PBE predicts that wurtzite CdO in P63mc has a density of 6.235 g/cm³, a mean distance to the nearest neighbour of 2.228 Å, a lattice constant a of 3.683 Å, a lattice constant c of 5.824 Å and a shortest distance from Cd to another atom of 2.228 Å. In experiments on CdO (rock-salt, Fm-3m), the density is 8.15 g/cm³.